{"formula": "Sc2FeIn", "sg": "P4/mmm", "xc": "r²SCAN", "shortest Sc–Fe distance [Å]": 2.79, "shortest Sc–In distance [Å]": 3.10}